Formula & Symmetry & Theory & Result \\
\hline
VWSi$_4$ & C2/m & r²SCAN & resistivity times mean free path along worst axis 25.6 ×10⁻¹⁶ Ω m² \\
ScFe$_5$Al$_7$ & Imm2 & r²SCAN & resistivity times mean free path along worst axis 41.3 ×10⁻¹⁶ Ω m²; spin polarisation of current 16 % \\
MoRu$_3$ & P$\bar{6}$m2 & r²SCAN & resistivity times mean free path along worst axis 6.85 ×10⁻¹⁶ Ω m² \\
Hf$_2$ZrNi$_4$As$_4$ & Pm & r²SCAN & resistivity times mean free path along worst axis 176 ×10⁻¹⁶ Ω m² \\
La2Mn3Cu9P7 & P-6 & r²SCAN & resistivity times mean free path along worst axis 222 ×10⁻¹⁶ Ω m²; spin polarisation of current -4 % \\
Ta$_2$Fe$_3$Rh & P6$_3$/mmc & r²SCAN & resistivity times mean free path along worst axis 25.1 ×10⁻¹⁶ Ω m² \\
ordered Y$_3$In$_{0.5}$Al$_{0.5}$ & P4/mmm & r²SCAN & resistivity times mean free path along worst axis 27.5 ×10⁻¹⁶ Ω m²; spin polarisation of current -2 % \\
MgHfB$_4$ & P6/mmm & r²SCAN & resistivity times mean free path along worst axis 21.0 ×10⁻¹⁶ Ω m² \\
Ba$_5$Pt$_2$Au$_5$ & C2/m & r²SCAN & resistivity times mean free path along worst axis 39.7 ×10⁻¹⁶ Ω m² \\
YCu$_{10}$Zn$_2$ & Fmmm & r²SCAN & resistivity times mean free path along worst axis 15.7 ×10⁻¹⁶ Ω m² \\
Y2Pd3CuSi4 & P-4m2 & r²SCAN & resistivity times mean free path along worst axis 19.8 ×10⁻¹⁶ Ω m² \\
Sr$_3$Cu$_4$ & Cmcm & r²SCAN & resistivity times mean free path along worst axis 38.2 ×10⁻¹⁶ Ω m² \\
Mg$_3$Hf$_2$TaN$_6$ & C2/m & r²SCAN & resistivity times mean free path along worst axis 44.8 ×10⁻¹⁶ Ω m² \\
Mg$_4$RhGa & C2/c & r²SCAN & resistivity times mean free path along worst axis 28.3 ×10⁻¹⁶ Ω m² \\
Hf$_2$MnAl$_3$ & P6$_3$/mmc & r²SCAN & resistivity times mean free path along worst axis 45.4 ×10⁻¹⁶ Ω m² \\
NiPd$_2$Sn$_6$ & P2$_1$/c & r²SCAN & resistivity times mean free path along worst axis 22.1 ×10⁻¹⁶ Ω m² \\